## calcium tungsten nitride (Ca3W3N5) (space group No. 2)
r²SCAN results
elastic constant (C24): -4.4 GPa
elastic constant (C25): -16.6 GPa
elastic constant (C26): 14.8 GPa
elastic constant (C34): -8.2 GPa
elastic constant (C35): 7.7 GPa
elastic constant (C36): -11.9 GPa

## NaLiBaGeS4 (space group No. 82)
r2SCAN shifted to the HSE06 gap results
onset of direct absorption at 1 per μm: 4.23 eV
calculated onset above band gap: 0.69 eV
onset of direct absorption at 10 per μm: 4.61 eV
direct absorption at 589 nm: 0.00 per μm
efficiency of an ideal solar cell 0.5 μm thick by direct absorption: 0.1 %

## Ca2YZn4Ge4 (space group Immm)
r²SCAN results
colour CIELAB (L*): 73
colour CIELAB (a*): -2
colour CIELAB (b*): -4
colour CIELAB (C*): 4

## VCu5Zn4 (space group P4/mmm)
r²SCAN results
shear modulus: 48.9 GPa
Young's modulus: 131 GPa
Poisson ratio: 0.34
density: 8.34 g/cm³
hydrostatic bulk modulus: 136 GPa
universal anisotropy index: 5.6

## intermetallic ScNbZn6 (space group No. 123)
r²SCAN results
elastic constant (C11): 154 GPa
elastic constant (C12): 74.0 GPa
elastic constant (C13): 87.9 GPa
elastic constant (C33): 144 GPa
elastic constant (C44): 81.0 GPa
elastic constant (C66): 82.4 GPa

## cerium nickel silicide (CeNi4Si) (space group No. 65)
r²SCAN results
width of hyperbolic range: 0.00 eV
mean interband ε2 from 800 to 2500 nm: 51

## Hf5C4N (space group No. 71)
r²SCAN results
elastic constant (C44): 201 GPa
elastic constant (C55): 207 GPa
elastic constant (C66): 201 GPa

## intermetallic Ba3Cu4Ga2 (space group No. 12)
r²SCAN results
interband ε2 (3 eV): 5.7
interband ε2 (5 eV): 4.3

## intermetallic LaRh3Sn2 (space group No. 74)
r²SCAN results
unscreened plasma energy of free electrons: 2.03 eV
least unscreened plasma energy over polarisations: 1.51 eV
lowest plasmon: 13.57 eV
plasmonic quality −ε1/ε2 at 633 nm: 0.25
sunlight absorbed by an opaque piece: 45 %
daylight through a 10 nm film: 32 %

## Ba2Au3Zn4In (space group P-4m2)
r²SCAN results
unscreened plasma energy of free electrons: 4.10 eV
least unscreened plasma energy over polarisations: 2.88 eV
lowest plasmon: 9.19 eV
plasmonic quality −ε1/ε2 at 633 nm: 0.64
sunlight absorbed by an opaque piece: 33 %
daylight through a 10 nm film: 29 %

## intermetallic Y6Ni2Cu (space group No. 71)
r²SCAN results
resistivity times mean free path along worst axis: 61.2 ×10⁻¹⁶ Ω m²

## intermetallic Y3Mg2Rh3Zn (space group No. 38)
r²SCAN results
unscreened plasma energy of free electrons: 3.51 eV
least unscreened plasma energy over polarisations: 3.27 eV
lowest plasmon: 12.51 eV
plasmonic quality −ε1/ε2 at 633 nm: 0.16
sunlight absorbed by an opaque piece: 38 %
daylight through a 10 nm film: 23 %